First-principles data

compound, symmetry, method, result
Ba2Pd6GaAs, R-3m, r2SCAN, Ga 4p electron count per atom (filled states) 2.3; mean energy of the filled gallium 4p states measured from the Fermi level -2.51 eV; As 4s electron count per atom (filled states) 1.5; mean energy of the filled arsenic 4s states measured from the Fermi level -11.87 eV; As 4p electron count per atom (filled states) 3.9; mean energy of the filled arsenic 4p states measured from the Fermi level -3.63 eV
orthorhombic LaRh2P, Cmmm, r2SCAN, incompressibility 148 GPa
tetragonal C8H24N2O4S, P42/nmc, r2SCAN+rVV10, size of the N NMR quadrupolar coupling C_Q 0.136 MHz; highest N NQR frequency 0.132 MHz; sulfur electric field gradient (V_zz) -0.015 ×10²¹ V/m²; sulfur electric field gradient (EFG) asymmetry parameter 0.00; size of the S NMR quadrupolar coupling C_Q 0.025 MHz; highest S NQR frequency 0.013 MHz
triclinic US4Cl, P-1, r2SCAN+rVV10, energy above the hull (EAH) 45 meV/atom; E_coh 4.39 eV atom⁻¹; volumetric mass density 4.75 g/cm³; SOC-corrected formation energy -1.123 eV atom⁻¹
C22H26Br2N2O2, P-1, r2SCAN+SOC, energy separation of the spin-split valence bands 0.00 meV; coefficient α of the SOC-induced valence-band spin splitting 0.00 eV Å; spin splitting Δ_CB 0.00 meV; conduction-band spin-splitting coefficient α 0.00 eV Å
monoclinic Rb3Cd2CrCl9, C2/m, r2SCAN+U+rVV10, d_NN(Cr–Cl) 2.41 angstrom; d_NN(Cd–Cl) 2.52 angstrom; d_NN(Rb–Cl) 3.33 angstrom
monoclinic Cs2K3PuO6, C2/m, r2SCAN+U, energy above the hull (EAH) 29 meV/atom; volumetric mass density 4.79 g/cm³
monoclinic La2ScAl, P21/m, r2SCAN, intensity reflection coefficient at 450 nm 59 %; intensity reflection coefficient at 550 nm 59 %; intensity reflection coefficient at 633 nm 59 %; intensity reflection coefficient at 650 nm 60 %
monoclinic Cs2SrCrI6, C2/m, r2SCAN+U+rVV10, modulus of the Cr atomic spin moment with SO coupling 3.77 μB; total spin magnetic moment with spin-orbit coupling 4.01 μB per formula unit
TlSr2RuO6, C2/m, r2SCAN, mean Tl Bader volume 14.8 Å3; mean Sr Bader volume 16.4 Å3; mean Ru Bader volume 9.7 Å3; mean O Bader volume 13.2 Å3
orthorhombic Cs2In2As2O7, Imm2, r2SCAN, DOS effective mass m_d* of the conduction band 1.1 m_e; effective DOS N_c (T = 300 K) 2.9e+19 per cm³; energy of the next conduction band above the lowest one 1.08 eV; hole effective mass 5.1 m_e; density of states effective mass of holes 12 m_e; N_v at 300 K 1.1e+21 per cm³
Au6AlGe2, C2/m, r2SCAN, product of resistivity and electron mean free path along the least favourable axis 15.1 ×10⁻¹⁶ Ω m²